First-principles data

At the HISS level, a Si dangling bond with three C neighbors and an added O atom near the polar 4H-SiC/SiO2 interface in model 3 (0.7 Å into the 4H-SiC from interface 1, the Si face, (0001), of 4H-SiC against SiO2) (remark: one site in one model; a lower structure may be missing; the passivant also bonds to other atoms; the defect moves or rebonds away from this site; the same calculation in HSE06 missed its lab check) shows an E_t − E_v (+1/0), 4H-SiC of 0.30 eV.